DFT results

BiSbSe₂Te in R3m, No. 160, sheet, 1L nanosheet | r2SCAN+D4 | electron affinity: 4.56 eV
TiVSi4 in P2/c, (001) surface, 6.1 Å film | DFT (PBE) | surface energy: 2.30 J/m²
LiAg₂ in P2/m, No. 10 | r2SCAN meta-GGA | volume: 16.4 Å³ per atom
BaPtSb (11-20) in P-6m2, No. 187, 4.5 Å slab | DFT (PBE) | density of states within about 0.2 eV of the Fermi level: 0.894 states/eV per atom